First-principles data

Calculations on Sr3Zn2Sb4 [C2/m] with r²SCAN+rVV10 yield a magnetic moment per atom of 0.00 μB per atom.
With r²SCAN, we obtain for LiSr₂Ge₃ [Fmmm, orthorhombic] a magnetic moment per atom of 0.00 μB per atom.